First-principles data

| Formula | Space group | System | Theory | Remark | Result | experimental value |
|---|---|---|---|---|---|---|
| CoMn2Ni | Pmmm | under biaxial strain of -1% in the (001) plane | AM05 | - | DOS near EF (about ±0.4 eV) 1.286 states/eV per atom; max. atomic spin moment ms 2.085 μ_B | - |
| Si8TaTi3 | Cm | uniaxial strain ε = +1.2% along [010] | AM05 | - | DOS near EF (about ±0.4 eV) 0.331 states/eV per atom | - |
| Mo3N4Nb | P-3m1 | - | r2SCAN | - | DOS near EF (about ±0.4 eV) 0.436 states/eV per atom | - |
| MoS8Ta2W | P3m1 | external pressure of 1 GPa | LDA | doubtful | DOS near EF (about ±0.4 eV) 0.321 states/eV per atom | - |
| Au3Bi4In | P-3m1 | - | PBEsol | - | DOS near EF (about ±0.4 eV) 0.427 states/eV per atom | - |
| Nb2Pt3SSe9 | P3m1 | same cell size and shape as V2Pt3SSe9 | PBE+D3(BJ) | - | DOS near EF (about ±0.4 eV) 0.427 states/eV per atom | - |
| Hf2NbO8Zr | Pmm2 | uniaxial strain ε = -1% along [100] | PBE | doubtful | DOS near EF (about ±0.4 eV) 0.259 states/eV per atom | - |
| rhombohedral O3V2 | - | ferromagnetic | WC | - | DOS near EF (about ±0.4 eV) 0.546 states/eV per atom; spin polarization around the Fermi energy 37.58 %; max. atomic spin moment ms 0.932 μ_B | O3V2 (R-3c): ordered moment = 1.2 μB (for V) |
| Sb6C5Se5 | Cm | - | PBEsol | - | DOS near EF (about ±0.4 eV) 0.250 states/eV per atom | - |
| CuFe2S4 | Fd-3m | external pressure of 1.5 GPa | r2SCAN | - | DOS near EF (about ±0.4 eV) 0.500 states/eV per atom; spin polarization around the Fermi energy -61.65 % | - |
| S6Sn3Te2Zr | Cm | - | WC+SOC | - | DOS near EF (about ±0.4 eV) 0.233 states/eV per atom | - |
| Al2AsB4N5 | P3m1 | - | rSCAN | - | DOS near EF (about ±0.4 eV) 0.144 states/eV per atom | - |
| Ge3V5 | I4/mcm | - | PBE | - | DOS near EF (about ±0.4 eV) 0.767 states/eV per atom | - |
| CoNi2PdSi8 | Cm | - | r2SCAN | - | DOS near EF (about ±0.4 eV) 0.188 states/eV per atom | - |
| MoS8TiW2 | P3m1 | uniaxial strain ε = +1.5% along [11-20] | PBE+D3(BJ) | - | DOS near EF (about ±0.4 eV) 0.136 states/eV per atom; strain-induced change in total energy 2.264 meV/atom; applied uniaxial stress (σ > 0 for tension) 2.876 GPa | - |
| MoReS4 | P-3m1 | at 6 GPa | PBE+D3(BJ) | doubtful | DOS near EF (about ±0.4 eV) 0.419 states/eV per atom | - |
| Ag3CuAl8 | C222 | - | PBE+D3(BJ) | doubtful | DOS near EF (about ±0.4 eV) 0.295 states/eV per atom | - |
| Al4Cr3C6 | R-3m | - | PBE | - | DOS near EF (about ±0.4 eV) 0.397 states/eV per atom; spin polarization around the Fermi energy 39.75 %; max. atomic spin moment ms 1.925 μ_B | - |
| CdGeAs2 | Amm2 | +1% biaxial strain in the (001) plane | PBE | - | DOS near EF (about ±0.4 eV) 0.297 states/eV per atom; strain-induced change in total energy 0.885 meV/atom; mean in-plane normal stress in the tension-positive convention 0.547 GPa | - |
| S8VW3 | Pmm2 | - | LDA | - | DOS near EF (about ±0.4 eV) 0.234 states/eV per atom | - |
| Cu3Ni4Sn7 | P3m1 | - | PBE | - | DOS near EF (about ±0.4 eV) 0.741 states/eV per atom; spin polarization around the Fermi energy -7.94 %; max. atomic spin moment ms 0.162 μ_B | - |
| N6Nb2Ti3Zr | P4/mmm | - | PBEsol | - | DOS near EF (about ±0.4 eV) 0.426 states/eV per atom | - |
| Mo3ReS8 | P-6m2 | +2% uniaxial deformation along [11-20], cell otherwise fixed | GFN1-xTB (tight binding) | - | DOS near EF (about ±0.4 eV) 0.198 states/eV per atom; strain-induced change in total energy 2.920 meV/atom; applied uniaxial stress (σ > 0 for tension) 2.614 GPa | - |
| Re2SSe3 | P3m1 | - | rev-vdW-DF2 | - | DOS near EF (about ±0.4 eV) 0.777 states/eV per atom | - |
| As3Ga2In4Sb3 | Amm2 | external pressure of 1.5 GPa | PBEsol | - | DOS near EF (about ±0.4 eV) 0.309 states/eV per atom | - |
| NbMn2 | P63/mmc | - | r2SCAN | - | DOS near EF (about ±0.4 eV) 1.372 states/eV per atom | - |
| WMo3Te8 | Pm | +2% uniaxial strain along [010], other dimensions held | PBE | - | DOS near EF (about ±0.4 eV) 0.350 states/eV per atom | - |
| Ge11C | Cm | - | GFN1-xTB (tight binding) | - | DOS near EF (about ±0.4 eV) 0.129 states/eV per atom | - |
| Mo2Te8TiW | Pmm2 | uniaxial strain ε = -1.5% along [100] | rev-vdW-DF2 | - | DOS near EF (about ±0.4 eV) 0.458 states/eV per atom; strain-induced change in total energy 1.744 meV/atom; applied uniaxial stress (σ > 0 for tension) -1.149 GPa | - |
| AsMg10Zn | Amm2 | - | PBEsol | - | DOS near EF (about ±0.4 eV) 0.393 states/eV per atom | - |
| Rh5B4 | P63/mmc | - | WC | - | DOS near EF (about ±0.4 eV) 0.328 states/eV per atom | - |
| CLi4OTe6 | P-62m | - | LAK | doubtful | DOS near EF (about ±0.4 eV) 0.345 states/eV per atom | - |